Task: estimate the transition-state theory on r2SCAN+rVV10 result for the reaction Si-O + H2 → Si-H + H-O of one molecule with one Si-O bond in Si<sub>2</sub>N<sub>2</sub>O glass (one site selected for low final-state energy, d(Si–O) = 1.68 Å, ∠Si–O–Si = 89°, attacked Si with 3 O and 1 N neighbors, leaving O with 2 Si) (remark: not checked against measurements; a learned potential made the glass; no tunnelling or back reaction).
Answer: common logarithm of the preexponential factor A in s⁻¹ (T = 900 °C, zero-point contribution included) 12.4

Q: What does transition-state theory on r2SCAN+rVV10 give for the reaction Si-N + H2S → Si-SH + H-N of one molecule with one Si-N bond in amorphous Si<sub>36</sub>N<sub>22</sub>C<sub>28</sub>H<sub>54</sub> (SiCN:H, [H] = 39 at.%) (one 1.71 Å bond, chosen for its low-lying saddle point, between the attacked Si (bonded to 4 N) and the leaving N (bonded to 1 H and 2 Si, at 112° and 127° to the bond)) (remark: not checked against measurements; the glass is a bond-switching model; rough, as the saddle's unstable mode wasn't resolved; the attacked bond doesn't fully break; a higher saddle may lie on the way; the product is barely a minimum; no tunnelling or back reaction)?
A: The common logarithm of the preexponential factor A in s⁻¹ (T = 25 °C, zero-point contribution included) is 9.9, the common logarithm of the rate constant in s⁻¹ at T = 400 °C, given a molecule neighboring the bond is 6.5, the lg r at 400 °C (reaction frequency r per bond in s⁻¹, gas uptake equilibrated at 1 bar) is 2.3, the common logarithm of the preexponential factor A in s⁻¹ (T = 400 °C, zero-point contribution included) is 10.6, the common logarithm of the rate constant in s⁻¹ at T = 900 °C, given a molecule neighboring the bond is 8.4 and the lg r at 900 °C (reaction frequency r per bond in s⁻¹, gas uptake equilibrated at 1 bar) is 3.4.

Task: estimate the transition-state theory on r2SCAN+rVV10 result for the reaction Al-O + H2O → Al-OH + H-O of one molecule with one Al-O bond in amorphous MgAl2O4 (at one 1.84 Å bond picked for a low transition state, with the attacked Al bonded to 5 O, and the leaving O to 2 Al and 1 Mg at angles of 94° and 141° to the bond) (remark: not checked against measurements; a learned potential made the glass; other bonds change too; includes the molecule's move from another atom, where it may react more easily; leaves out any barrier to the bond's final parting; no tunnelling or back reaction).
Answer: common logarithm of the preexponential factor A in s⁻¹ (T = 25 °C, zero-point contribution included) 14.4, common logarithm of the preexponential factor A in s⁻¹ (T = 400 °C, zero-point contribution included) 13.6 and common logarithm of the preexponential factor A in s⁻¹ (T = 900 °C, zero-point contribution included) 13.4

Q: What does transition-state theory on r2SCAN+rVV10 give for the reaction Si-O + NH3 → Si-NH2 + H-O of one molecule with one Si-O bond in organosilicate glass (SiCOH) with CH3/Si = 1/3 (Si<sub>30</sub>C<sub>10</sub>O<sub>55</sub>H<sub>30</sub> model) (scission of a representative 1.61 Å bond, with 4 O around the attacked silicon and 2 Si subtending 132° at the leaving oxygen) (remark: not checked against measurements; the glass is a bond-switching model; no tunnelling or back reaction)?
A: The common logarithm of the preexponential factor A in s⁻¹ (T = 25 °C, zero-point contribution included) is 12.5, the common logarithm of the rate constant in s⁻¹ at T = 400 °C, given a molecule neighboring the bond is -3.3, the lg r at 400 °C (reaction frequency r per bond in s⁻¹, gas uptake equilibrated at 1 bar) is -7.2, the common logarithm of the preexponential factor A in s⁻¹ (T = 400 °C, zero-point contribution included) is 11.6, the common logarithm of the rate constant in s⁻¹ at T = 900 °C, given a molecule neighboring the bond is 2.8 and the lg r at 900 °C (reaction frequency r per bond in s⁻¹, gas uptake equilibrated at 1 bar) is -1.8.